When an O atom (bonded to 2 In, 1 Ga and 1 Zn; 2.77 Å from the defect) at an O vacancy (charge 0; the missing O was bonded to 2 In, 1 Ga and 1 Zn; nearest metals In at 1.9 Å, Ga at 2.2 Å, Zn at 2.4 Å, In at 2.8 Å and Ga at 3.5 Å) in amorphous In-Ga-Zn-O (In:Ga:Zn = 2:3:1) is calculated with DFT (r2SCAN) (remark: not checked against measurements; a learned potential made the glass; with the core hole its sign may differ), the O 1s binding energy shift in the initial-state approximation, relative to the O mean in the pristine film is 0.53 eV and the O 1s BE shift (initial state only, same atom, defective minus pristine) is 0.34 eV. When an O atom (bonded to 2 In and 1 Ga; 3.06 Å from the defect) at an O vacancy with one H 3.2 Å away (charge -1; as H on metal; the missing O was bonded to 1 In and 2 Ga; the metals nearest to the vacant site are In at 1.7 Å, Ga at 1.7 Å, Ga at 2.2 Å, Ga at 2.6 Å and Ga at 3.5 Å) in amorphous indium-gallium oxide (1:1 In:Ga) is calculated with DFT (r2SCAN) (remark: not checked against measurements; a learned potential made the glass; metals trap two of the electrons, and in HSE06 such forms are almost never as stable as charge +1; includes a lasting rearrangement of the glass; without the cell's charged background, about 0.2 eV higher per unit of positive charge; with the core hole its sign may differ), the O 1s binding energy shift in the initial-state approximation, relative to the O mean in the pristine film is -0.45 eV and the O 1s BE shift (initial state only, same atom, defective minus pristine) is 0.10 eV. We ran DFT (r2SCAN) on an O atom (bonded to 1 In and 2 Ga; 3.36 Å from the defect) at an O vacancy (charge 0; the missing O was bonded to 1 In and 2 Ga; nearest metals In at 1.4 Å, Ga at 1.8 Å, Ga at 2.3 Å, In at 3.5 Å and In at 3.5 Å) in amorphous In-Ga-Zn-O (In:Ga:Zn = 3:1:1) (remark: not checked against measurements; a learned potential made the glass; it may ionize in a larger cell; with the core hole its sign may differ) and found that its O 1s binding energy shift in the initial-state approximation, relative to the O mean in the pristine film is 0.30 eV and its O 1s BE shift (initial state only, same atom, defective minus pristine) is 0.04 eV. When an O atom (bonded to 3 Ga; 2.49 Å from the defect) at interstitial H (charge -1; as a hydroxyl; nearest metals Zn at 2.5 Å, Ga at 2.5 Å, Ga at 2.5 Å, Ga at 2.6 Å and Ga at 2.8 Å) in amorphous gallium-zinc oxide (5:1 Ga:Zn) is calculated with DFT (r2SCAN) (remark: not checked against measurements; a learned potential made the glass; metals trap two of the electrons; includes a lasting rearrangement of the glass; without the cell's charged background, about 0.2 eV higher per unit of positive charge; with the core hole its sign may differ), the O 1s binding energy shift in the initial-state approximation, relative to the O mean in the pristine film is -0.09 eV and the O 1s BE shift (initial state only, same atom, defective minus pristine) is -0.55 eV. We ran DFT (r2SCAN) on an O atom (bonded to 2 Ga and 1 Zn; 2.62 Å from the defect) at interstitial H (charge -1; as H on metal; nearest metals Ga at 1.8 Å, Zn at 1.8 Å, Zn at 2.8 Å, In at 2.9 Å and Ga at 3.1 Å) in amorphous In-Ga-Zn-O (In:Ga:Zn = 1:3:2) (remark: not checked against measurements; a learned potential made the glass; usually not the lowest form at this charge; without the cell's charged background, about 0.2 eV higher per unit of positive charge; with the core hole its sign may differ) and found that its O 1s binding energy shift in the initial-state approximation, relative to the O mean in the pristine film is -0.17 eV and its O 1s BE shift (initial state only, same atom, defective minus pristine) is -0.34 eV. We ran DFT (r2SCAN) on an O atom (bonded to 1 Ga and 3 Zn; 2.26 Å from the defect) at an O vacancy (charge +2; the missing O was bonded to 1 Ga and 2 Zn; nearest metals Zn at 1.7 Å, Ga at 2.6 Å, Zn at 3.1 Å, Zn at 3.2 Å and Ga at 3.3 Å) in amorphous gallium-zinc oxide (1:2 Ga:Zn) (remark: not checked against measurements; a learned potential made the glass; without the cell's charged background, about 0.2 eV higher per unit of positive charge; with the core hole its sign may differ) and found that its O 1s binding energy shift in the initial-state approximation, relative to the O mean in the pristine film is -0.07 eV and its O 1s BE shift (initial state only, same atom, defective minus pristine) is -0.24 eV. We ran DFT (r2SCAN) on an O atom (bonded to 4 Zn; 2.75 Å from the defect) at an O vacancy with one H 2.5 Å away (charge -1; as H on metal; the missing O was bonded to 1 Ga and 2 Zn; the metals nearest to the vacant site are Zn at 1.3 Å, Ga at 1.7 Å, Ga at 2.8 Å, Zn at 2.9 Å and Zn at 3.4 Å) in amorphous In-Ga-Zn-O (In:Ga:Zn = 1:3:6) (remark: not checked against measurements; a learned potential made the glass; metals trap two of the electrons, and in HSE06 such forms are almost never as stable as charge +1; without the cell's charged background, about 0.2 eV higher per unit of positive charge; with the core hole its sign may differ) and found that its O 1s binding energy shift in the initial-state approximation, relative to the O mean in the pristine film is -0.09 eV and its O 1s BE shift (initial state only, same atom, defective minus pristine) is -0.15 eV. We ran DFT (r2SCAN) on an O atom (neighbours Ga at 1.86 Å (which has 4 O), Ga at 1.87 Å (5 O), In at 2.05 Å (5 O); 3.35 Å from the defect) at an O vacancy (charge 0; the missing O was bonded to 1 In and 2 Ga; nearest metals Ga at 1.3 Å, Ga at 1.4 Å, In at 2.6 Å, Ga at 3.3 Å and In at 3.7 Å) in amorphous indium-gallium oxide (1:5 In:Ga) (remark: not checked against measurements; a learned potential made the glass; with the core hole its sign may differ) and found that its O 1s binding energy shift in the initial-state approximation, relative to the O mean in the pristine film is 0.14 eV and its O 1s BE shift (initial state only, same atom, defective minus pristine) is -0.30 eV. When an O atom (bonded to 2 Ga and 1 Zn; 3.16 Å from the defect) at interstitial H (charge -1; as a hydroxyl; nearest metals Zn at 2.4 Å, Zn at 2.5 Å, Ga at 2.6 Å, Zn at 2.7 Å and Ga at 2.9 Å) in amorphous gallium-zinc oxide (1:1 Ga:Zn) is calculated with DFT (r2SCAN) (remark: not checked against measurements; a learned potential made the glass; metals trap two of the electrons; without the cell's charged background, about 0.2 eV higher per unit of positive charge; with the core hole its sign may differ), the O 1s binding energy shift in the initial-state approximation, relative to the O mean in the pristine film is 0.07 eV and the O 1s BE shift (initial state only, same atom, defective minus pristine) is -0.13 eV. We ran DFT (r2SCAN) on an O atom (bonded to 2 In and 1 Ga; 2.95 Å from the defect) at an O vacancy (charge 0; the missing O was bonded to 2 In and 2 Ga; nearest metals In at 1.7 Å, Ga at 1.7 Å, In at 2.1 Å, Ga at 2.9 Å and Ga at 3.6 Å) in amorphous In-Ga oxide (In:Ga = 2:1) (remark: not checked against measurements; a learned potential made the glass; includes a lasting rearrangement of the glass; with the core hole its sign may differ) and found that its O 1s binding energy shift in the initial-state approximation, relative to the O mean in the pristine film is -0.39 eV and its O 1s BE shift (initial state only, same atom, defective minus pristine) is -0.19 eV. We ran DFT (r2SCAN) on an O atom (bonded to 3 In and 1 Zn; 3.43 Å from the defect) at an O vacancy (charge 0; the missing O was bonded to 4 In; nearest metals In at 1.7 Å, In at 2.1 Å, In at 2.1 Å, In at 2.3 Å and Ga at 3.3 Å) in amorphous In-Ga-Zn-O (In:Ga:Zn = 3:2:1) (remark: not checked against measurements; a learned potential made the glass; with the core hole its sign may differ) and found that its O 1s binding energy shift in the initial-state approximation, relative to the O mean in the pristine film is 0.20 eV and its O 1s BE shift (initial state only, same atom, defective minus pristine) is -0.06 eV. When an O atom (bonded to 4 In; 3.37 Å from the defect) at an O vacancy (charge +2; the missing O was bonded to 4 In; nearest metals In at 2.1 Å, In at 2.4 Å, In at 2.6 Å, In at 3.1 Å and In at 3.1 Å) in amorphous In-Zn oxide (In:Zn = 5:1) is calculated with DFT (r2SCAN) (remark: not checked against measurements; a learned potential made the glass; without the cell's charged background, about 0.2 eV higher per unit of positive charge; with the core hole its sign may differ), the O 1s binding energy shift in the initial-state approximation, relative to the O mean in the pristine film is -0.03 eV and the O 1s BE shift (initial state only, same atom, defective minus pristine) is 0.28 eV. When an O atom (bonded to 3 Ga; 2.59 Å from the defect) at an O vacancy with one H 3.4 Å away (charge +1; as H on metal; the missing O was bonded to 1 In and 3 Ga; the metals nearest to the vacant site are Ga at 1.8 Å, Ga at 2.0 Å, Ga at 2.2 Å, In at 2.7 Å and Ga at 3.3 Å) in amorphous indium-gallium oxide (1:2 In:Ga) is calculated with DFT (r2SCAN) (remark: not checked against measurements; a learned potential made the glass; without the cell's charged background, about 0.2 eV higher per unit of positive charge; with the core hole its sign may differ), the O 1s binding energy shift in the initial-state approximation, relative to the O mean in the pristine film is -0.12 eV and the O 1s BE shift (initial state only, same atom, defective minus pristine) is -0.21 eV. We ran DFT (r2SCAN) on an O atom (bonded to 1 In, 1 Ga and 1 Zn; to 2 In, 1 Ga and 1 Zn without the defect; 2.91 Å from the defect) at interstitial H (charge +1; as a hydroxyl; nearest metals Ga at 2.4 Å, In at 2.6 Å, Zn at 2.7 Å, Ga at 2.9 Å and Zn at 3.4 Å) in a-InGaZnO4 at a low density of 5.24 g/cm³ (remark: not checked against measurements; a learned potential made the glass; without the cell's charged background, about 0.2 eV higher per unit of positive charge; with the core hole its sign may differ) and found that its O 1s binding energy shift in the initial-state approximation, relative to the O mean in the pristine film is 0.31 eV and its O 1s BE shift (initial state only, same atom, defective minus pristine) is 0.26 eV. We ran DFT (r2SCAN) on an O atom (bonded to 1 In, 1 Ga and 1 Zn; 2.38 Å from the defect) at an O vacancy holding two H (charge +2; as one H on metal and a hydroxyl; the missing O was bonded to 2 In, 1 Ga and 1 Zn; nearest metals Zn at 2.0 Å, In at 2.2 Å, In at 2.3 Å, Ga at 2.5 Å and In at 3.4 Å) in amorphous In-Ga-Zn-O (In:Ga:Zn = 1:2:1) (remark: not checked against measurements; a learned potential made the glass; without the cell's charged background, about 0.2 eV higher per unit of positive charge; with the core hole its sign may differ) and found that its O 1s binding energy shift in the initial-state approximation, relative to the O mean in the pristine film is 0.20 eV and its O 1s BE shift (initial state only, same atom, defective minus pristine) is 0.18 eV. We ran DFT (r2SCAN) on an O atom (of a hydroxyl; neighbours In at 2.28 Å (which has 6 O), In at 2.41 Å (6 O), In at 2.48 Å (6 O); H at 0.965 Å; 0.97 Å from the defect) at interstitial H (charge +1; as a hydroxyl; nearest metals In at 2.7 Å, Zn at 2.7 Å, Zn at 2.8 Å, In at 2.8 Å and In at 2.9 Å) in amorphous In-Ga-Zn oxide (In:Ga:Zn = 4:1:1) (remark: not checked against measurements; a learned potential made the glass; without the cell's charged background, about 0.2 eV higher per unit of positive charge; with the core hole its sign may differ) and found that its O 1s binding energy shift in the initial-state approximation, relative to the O mean in the pristine film is 0.98 eV and its O 1s BE shift (initial state only, same atom, defective minus pristine) is 1.48 eV. We ran DFT (r2SCAN) on an O atom (bonded to 1 In and 2 Ga; 2.68 Å from the defect) at an O vacancy holding one H (charge -1; as H on metal; the missing O was bonded to 3 In and 1 Zn; nearest metals In at 1.8 Å, In at 2.1 Å, Zn at 2.2 Å, In at 2.3 Å and Ga at 3.2 Å) in amorphous In-Ga-Zn-O (In:Ga:Zn = 2:1:1) (remark: not checked against measurements; a learned potential made the glass; it may ionize in a larger cell; metals trap two of the electrons, and in HSE06 such forms are almost never as stable as charge +1; without the cell's charged background, about 0.2 eV higher per unit of positive charge; with the core hole its sign may differ) and found that its O 1s binding energy shift in the initial-state approximation, relative to the O mean in the pristine film is 0.14 eV and its O 1s BE shift (initial state only, same atom, defective minus pristine) is -0.04 eV. When an O atom (bonded to 4 Zn; 3.87 Å from the defect) at interstitial H (charge -1; as H on metal; nearest metals Zn at 1.6 Å, Zn at 1.7 Å, In at 3.1 Å, In at 3.4 Å and Zn at 3.4 Å) in amorphous In-Ga-Zn-O (In:Ga:Zn = 5:1:6) is calculated with DFT (r2SCAN) (remark: not checked against measurements; a learned potential made the glass; usually not the lowest form at this charge; includes a lasting rearrangement of the glass; without the cell's charged background, about 0.2 eV higher per unit of positive charge; with the core hole its sign may differ), the O 1s binding energy shift in the initial-state approximation, relative to the O mean in the pristine film is -0.41 eV and the O 1s BE shift (initial state only, same atom, defective minus pristine) is -0.03 eV. We ran DFT (r2SCAN) on an O atom (bonded to 1 In and 2 Zn; to 1 In and 3 Zn without the defect; 2.88 Å from the defect) at an O vacancy (charge +2; the missing O was bonded to 1 In and 3 Zn; nearest metals Zn at 2.2 Å, Zn at 2.2 Å, In at 2.6 Å, Zn at 2.6 Å and Zn at 3.5 Å) in amorphous In-Zn oxide (In:Zn = 1:3) (remark: not checked against measurements; a learned potential made the glass; without the cell's charged background, about 0.2 eV higher per unit of positive charge; with the core hole its sign may differ) and found that its O 1s binding energy shift in the initial-state approximation, relative to the O mean in the pristine film is -0.10 eV and its O 1s BE shift (initial state only, same atom, defective minus pristine) is -0.07 eV. When an O atom (bonded to 2 In and 2 Zn; 3.29 Å from the defect) at an O vacancy (charge 0; the missing O was bonded to 3 Zn; nearest metals Zn at 1.5 Å, Zn at 1.7 Å, Zn at 1.7 Å, Zn at 2.9 Å and Zn at 3.2 Å) in amorphous indium-zinc oxide (1:2 In:Zn) is calculated with DFT (r2SCAN) (remark: not checked against measurements; a learned potential made the glass; with the core hole its sign may differ), the O 1s binding energy shift in the initial-state approximation, relative to the O mean in the pristine film is 0.15 eV and the O 1s BE shift (initial state only, same atom, defective minus pristine) is -0.17 eV. When an O atom (neighbours Zn at 1.95 Å (which has 4 O), In at 2.13 Å (5 O), In at 2.16 Å (5 O), In at 2.17 Å (6 O); 2.59 Å from the defect) at an O vacancy (charge 0; the missing O was bonded to 4 In; nearest metals In at 2.0 Å, In at 2.1 Å, In at 2.2 Å, In at 2.6 Å and Ga at 3.5 Å) in amorphous In-Ga-Zn oxide (In:Ga:Zn = 3:1:2) is calculated with DFT (r2SCAN) (remark: not checked against measurements; a learned potential made the glass; includes a lasting rearrangement of the glass; with the core hole its sign may differ), the O 1s binding energy shift in the initial-state approximation, relative to the O mean in the pristine film is 0.32 eV and the O 1s BE shift (initial state only, same atom, defective minus pristine) is 0.57 eV. When an O atom (bonded to 1 Ga and 2 Zn; to 1 Ga and 3 Zn without the defect; 3.89 Å from the defect) at interstitial H (charge +1; as a hydroxyl; nearest metals Zn at 2.4 Å, In at 2.5 Å, Zn at 2.5 Å, In at 2.6 Å and Zn at 2.7 Å) in amorphous In-Ga-Zn-O (In:Ga:Zn = 1:1:4) is calculated with DFT (r2SCAN) (remark: not checked against measurements; a learned potential made the glass; includes a lasting rearrangement of the glass; without the cell's charged background, about 0.2 eV higher per unit of positive charge; with the core hole its sign may differ), the O 1s binding energy shift in the initial-state approximation, relative to the O mean in the pristine film is -0.15 eV and the O 1s BE shift (initial state only, same atom, defective minus pristine) is -0.08 eV. When an O atom (bonded to 4 Zn; 3.10 Å from the defect) at two interstitial H from a split H2 (charge 0; as one H on metal and a hydroxyl; the metals nearest to either H are Zn at 1.6 Å, Zn at 1.7 Å, In at 2.6 Å, Zn at 2.6 Å and In at 2.6 Å) in amorphous indium-zinc oxide (2:1 In:Zn) is calculated with DFT (r2SCAN) (remark: not checked against measurements; a learned potential made the glass; with the core hole its sign may differ), the O 1s binding energy shift in the initial-state approximation, relative to the O mean in the pristine film is -0.20 eV and the O 1s BE shift (initial state only, same atom, defective minus pristine) is -0.18 eV. We ran DFT (r2SCAN) on an O atom (bonded to 2 Ga and 1 Zn; 2.20 Å from the defect) at interstitial H (charge -1; as a hydroxyl; nearest metals Ga at 2.5 Å, Zn at 2.5 Å, Zn at 2.5 Å, Ga at 3.0 Å and Ga at 3.0 Å) in amorphous gallium-zinc oxide (2:1 Ga:Zn) (remark: not checked against measurements; a learned potential made the glass; metals trap two of the electrons; includes a lasting rearrangement of the glass; without the cell's charged background, about 0.2 eV higher per unit of positive charge; with the core hole its sign may differ) and found that its O 1s binding energy shift in the initial-state approximation, relative to the O mean in the pristine film is -0.04 eV and its O 1s BE shift (initial state only, same atom, defective minus pristine) is 0.30 eV.